crystal & theory & result \\
\hline
O$_{2}$/Ru(0001) (strain ε = +2%, θ$_{O}$ = 3/8 ML, O neighboring the pair) & PET-MAD (a learned potential) & O2 dissociation barrier 0.00 eV; O2 dissociative adsorption energy -5.90 eV \\
O$_{2}$ on Pt(111) at an oxygen coverage of 1/4 ML & r2SCAN (VASP) & O2 dissociation barrier 0.53 eV; O2 dissociative adsorption energy -1.06 eV; work function before O2 arrives 5.91 eV \\
O$_{2}$ on Re(0001) at an oxygen coverage of 3/4 ML & BEEF-vdW (Quantum ESPRESSO) & O2 dissociation barrier 0.12 eV; O2 dissociative adsorption energy -6.42 eV \\
O$_{2}$ on O-precovered 1 ML Re/Ir(111) (3/4 ML O, -3.6% strain) & BEEF-vdW (Quantum ESPRESSO) & O2 dissociation barrier 0.43 eV; O2 dissociative adsorption energy -5.05 eV \\
O2 on Ni(111), with oxygen at 3/8 ML, away from the pair & r2SCAN (our DFT code) & O2 dissociation barrier 0.00 eV; O2 dissociative adsorption energy -2.10 eV; work function before O2 arrives 6.28 eV \\
O2 on a monolayer of Pd on Pt(111), with oxygen at 3/8 ML, away from the pair & BEEF-vdW (VASP) & O2 dissociation barrier 0.58 eV; O2 dissociative adsorption energy -0.30 eV; work function before O2 arrives 6.34 eV \\
O$_{2}$ on O(3/4 ML)/Os(1 ML)/Ir(111) & PET-MAD (a learned potential) & O2 dissociation barrier 0.00 eV; O2 dissociative adsorption energy -4.89 eV \\
O$_{2}$/V(110) (clean surface) & PET-MAD (a learned potential) & O2 dissociation barrier 0.00 eV; O2 dissociative adsorption energy -12.7 eV \\
O$_{2}$ on O(1/2 ML)/Au(1 ML)/Nb(110) & PET-MAD (a learned potential) & O2 dissociation barrier 1.5 eV; O2 dissociative adsorption energy 0.664 eV \\
O2 on W(110), with oxygen at 1/4 ML & PET-MAD (a learned potential) & O2 dissociation barrier 0.00 eV; O2 dissociative adsorption energy -9.36 eV \\
O$_{2}$/Be(0001) (clean surface, strain ε = -4.8%) & the mean of r2SCAN and BEEF-vdW & O2 dissociation barrier 0.13 eV; O2 dissociative adsorption energy -7.72 eV; work function before O2 arrives 5.45 eV \\
O2 on Os(0001) at -1% strain, with oxygen at 3/4 ML & the mean of r2SCAN and BEEF-vdW & O2 dissociation barrier 0.70 eV; O2 dissociative adsorption energy -2.16 eV; work function before O2 arrives 6.20 eV \\
O$_{2}$ on Co(0001) with 3/8 ML of preadsorbed O next to the pair & r2SCAN (VASP) & O2 dissociation barrier 0.00 eV; O2 dissociative adsorption energy -2.47 eV; work function before O2 arrives 6.15 eV \\
O2 on Mo(110), with oxygen at 1/4 ML & BEEF-vdW (Quantum ESPRESSO) & O2 dissociation barrier 0.00 eV; O2 dissociative adsorption energy -7.21 eV; work function before O2 arrives 5.07 eV \\
O2 on Zr(0001), bare & PET-MAD (a learned potential) & O2 dissociation barrier 0.00 eV; O2 dissociative adsorption energy -14.1 eV \\
O2 on a monolayer of Os on Re(0001), with oxygen at 3/4 ML & PET-MAD (a learned potential) & O2 dissociation barrier 0.00 eV; O2 dissociative adsorption energy -4.71 eV \\
O$_{2}$ on O(1/4 ML)/Zn(1 ML)/Re(0001) & PET-MAD (a learned potential) & O2 dissociation barrier 0.00 eV; O2 dissociative adsorption energy -6.13 eV \\
O$_{2}$ on the oxygen-covered (111) face of iridium (-3% applied strain, 3/8 monolayer, adsorbed O at a distance from the pair) & PET-MAD (a learned potential) & O2 dissociation barrier 0.00 eV; O2 dissociative adsorption energy -3.62 eV \\